LDA predicts that a (010)-oriented Ge1 Ni5 surface (space group Cmmm) (5.2 Å thick film) has a work function of 5.11 eV. MS1 predicts that a (0001)-oriented film of Hf2 Se1 (around 12 angstroms thick, outermost hafnium swapped out for tin) (remark: doubtful) has a work function of 3.29 eV. vdW-DF3-opt1 predicts that a (010)-oriented Mg2 Rh1 surface (space group Cmcm) (13.6 Å thick film) has a work function of 3.83 eV. BLYP predicts that a (110)-oriented Fe2 Mn1 Ni3 surface (space group Amm2) (4.9 Å thick film) has a work function of 3.51 eV.